Task: estimate the r2SCAN meta-GGA result for DyCuOSe (P4/nmm).
Answer: density of states effective mass for electrons 0.27 m0, N_C (300 K) 3.5e+18 per cm³, spacing of the two lowest CBs 0.56 eV, effective mass of holes 0.83 m0, hole density-of-states effective mass 2.5 m0 and effective density of states at the valence band edge at room temperature 9.7e+19 per cm³

Task: estimate the r2SCAN+rVV10 result for BaCeAuTeSe2 (Cmcm).
Answer: occupied Se 4p band center relative to the valence band maximum -2.88 eV

Task: estimate the r2SCAN meta-GGA result for Mg5Ni6Sn (Cmmm).
Answer: EFG tensor eigenvalue V_zz for Sn 0.77 ×10²¹ V/m² and quadrupole asymmetry parameter for tin 0.05

Q: What does r2SCAN meta-GGA give for BiAlO3 (P2_1/c)?
A: The electron band mass is 0.92 m0.